r2SCAN predicts that a (102)-oriented surface of sodium cadmium indium telluride NaCd<sub>2</sub>InTe<sub>4</sub> [No. 121] has a surface energy γ of 0.27 J m⁻².
r2SCAN+rVV10 gives a (0001)-oriented surface of lutetium beryllium germanide LuBeGe [No. 187] a surface energy γ of 2.20 J m⁻².
r2SCAN gives a (112)-oriented surface of LaB<sub>2</sub>C<sub>2</sub> [No. 127] a surface energy γ of 1.70 J m⁻².
r2SCAN+rVV10 gives a (100)-oriented surface of CdBeGe<sub>2</sub>As<sub>4</sub> [No. 82] a surface energy γ of 0.75 J m⁻².